Simulation summary

cinnabar-type CdTe [P3121], +0.5% uniaxial strain along [1-100]; r2SCAN; lattice parameter a 4.577 Å; c lattice constant 10.45 Å; density 6.326 g/cm³; average nearest-neighbor distance 2.871 Å; shortest bond length from Cd to its first coordination sphere 2.870 Å; longest Cd bond length in the first coordination shell 2.875 Å [observed: unstrained CdTe (cubic, F-43m): density 5.85 g/cm³]
MgY<sub>2</sub>Cu [P4mm, no. 99]; N12; DOS within ~0.2 eV of E<sub>F</sub> 1.492 states/eV per atom; ⟨v<sub>F</sub>⟩ 2.566 10⁵ m/s
Hf<sub>2</sub>ZrTa<sub>3</sub>Ti<sub>6</sub> [Cmmm, no. 65]; PBEsol (remark: without LO-TO splitting); ω<sub>max</sub>(Γ) 264 cm-1
ordered In<sub>0.25</sub>Al<sub>0.75</sub>N [P3m1, no. 156], +1% strain applied along the [0001] axis; r2SCAN; lowest ω<sub>opt</sub>(Γ) (< 0 if imaginary) 98.62 cm-1; κ<sub>l</sub>,avg (300 K) 97.03 W/m·K; lattice thermal conductivity perpendicular to the c axis at room temperature 122.9 W/m·K; phonon thermal conductivity along the c-axis at room temperature 45.25 W/m·K; mean phonon thermal conductivity κ<sub>ph</sub> at room temperature, excluding phonon-isotope scattering 97.60 W/m·K
Cd<sub>2</sub>GeSiP<sub>4</sub> [I-4, no. 82]; PBEsol; effective mass of electrons 0.24 mₑ
Ba<sub>4</sub>O<sub>3</sub> [P-43m, no. 215], +3.6% biaxial strain parallel to (111), zero out-of-plane strain; mBEEF; computed smallest direct gap 0.579 eV
Li<sub>2</sub>AcInSe<sub>3</sub>S [Cm, no. 8]; HSE06; computed E<sub>g</sub> 2.9 eV
LaPdGe<sub>2</sub>Si [I4mm, no. 107]; WC; DOS within ~0.2 eV of E<sub>F</sub> 0.272 states/eV per atom
ordered Na<sub>0.6</sub>Li<sub>0.4</sub>I [Imm2, no. 44]; r2SCAN; V/N 34 Å^3/atom
Mg<sub>2</sub>NBr [R-3m, no. 166]; WC; harmonic average of the effective mass of holes over crystal directions 0.550 mₑ
Sc<sub>3</sub>AuGa<sub>2</sub> [P4/mmm, no. 123]; r2SCAN; density 6.875 g/cm³; average nearest-neighbor distance 2.907 Å; lattice parameter a 3.382 Å; c lattice constant 9.951 Å; average Au-site bond length (8 nearest neighbors) 2.918 Å
barium trisulfide [Aea2, no. 41]; r2SCAN; lowest ω<sub>opt</sub>(Γ) (< 0 if imaginary) 44.37 cm-1; mean high-frequency relative permittivity 4.530; long-wavelength index of refraction (isotropic average) 2.128
zinc-blende gallium antimonide [F-43m, no. 216], [110], [001] shear strain component = +2.25%; r2SCAN; lowest ω<sub>opt</sub>(Γ) (< 0 if imaginary) 220.2 cm-1
Sr4TeSe3 [R-3m]; r2SCAN+D3(BJ); harmonic average of the effective mass of holes over crystal directions 0.566 mₑ
HfTaPt<sub>10</sub> [C2/m, no. 12]; MS0 (remark: doubtful: it includes the strain energy of another functional's geometry); E<sub>form</sub> -0.7 eV per atom
CaPb2Cl6 [C2/m]; HSE06; computed E<sub>g</sub> 4.9 eV